compound; symmetry; case; functional; remark; result
SiO₂(101) (α-cristobalite, 4.9 F nm⁻²); -; N atom (bonded to 2 C and Si, and to Si of the surface) of intact adsorbed SiMe2(NMe2)2, coverage 0.61 per nm²; r2SCAN ΔSCF on r2SCAN+rVV10 geometries; not checked against measurements; "N 1s core-electron binding energy shift (ΔCEBE) from N with 2 C and one Si as bonded neighbors in an isolated Me2Si(NMe2)2 molecule 2.01 eV; initial-state contribution to the N 1s core-level shift relative to N bonded to 2 C and Si in gas-phase SiMe2(NMe2)2 2.98 eV; core-hole screening component of the N 1s XPS chemical shift (relative to N with 2 C and one Si as bonded neighbors in SiMe2(NMe2)2 vapor) -0.97 eV"
OH-terminated amorphous Al₂O₃ (7.2 OH nm⁻²); -; N atom (bonded to 2 C and Zr, and to Al of the surface) of intact adsorbed ZrCp(NMe2)3, coverage 0.45 per nm²; r2SCAN ΔSCF on r2SCAN+rVV10 geometries; "not checked against measurements; one small patch, and a learned potential made the glass; the surface is metastable, as it has a lower form; at best metastable, as a reacted form is lower; a bond of the surface opens"; "ΔBE N 1s vs. isolated ZrCp(NMe2)3 molecule (N bonded to 2 C and Zr, 3-atom average) 0.78 eV; initial-state part of the N 1s shift (relative to N bonded to 2 C and Zr in gaseous ZrCp(NMe2)3, a mean over 3 such atoms) 1.31 eV; final-state (screening) part of the N 1s shift (relative to N bonded to 2 C and Zr in gaseous ZrCp(NMe2)3, a mean over 3 such atoms) -0.53 eV"
bare Si(100) p(2×2) surface with tilted dimers; -; N atom (bonded to 2 C and Hf) of intact adsorbed HfCp(NMe2)3, coverage 0.85 per nm²; PBEsol ΔSCF on r2SCAN+rVV10 geometries; "not checked against measurements; partly dissociated, with a bond stretched by over 18%"; N 1s core-level shift (CLS) vs. N bonded to 2 C and Hf in gas-phase CpHf(NMe2)3, averaged over 3 such atoms 0.38 eV
Si₃N₄/GaN system (polar GaN orientations); -; "N atom (bonded to 2 Si at 1.65 to 1.66 Å with an angle of 142°; 3.3 Å from the defect's centre; 2.1 Å into the amorphous Si3N4 from the interface at the N face (000-1) of GaN) at an N vacancy (charge +1; 5.3 Å into the amorphous Si3N4 from the interface at the N face (000-1) of GaN) in a stack"; r2SCAN ΔSCF on HSE06 geometries; "atoms' shifts narrowly missed their lab check; one small model of the interface; includes a wider rearrangement of the stack; atoms move off their sites; a bond of the stack has broken"; ΔBE (N 1s, same atom, with defect minus without) -2.08 eV
monoclinic hafnium(IV) oxide; P2₁/c, monoclinic; N_O-Nb_Hf complex, charge 0, on the O site with 4 Hf at 2.14 to 2.25 Å, atom: N with 1 Nb at 1.94 Å and 3 Hf at 2.19 to 2.27 Å, part of the defect; PBEsol ΔSCF on r2SCAN geometries; such values missed their lab check; N 1s core-level shift with respect to N_O in the -1 charge state 0.72 eV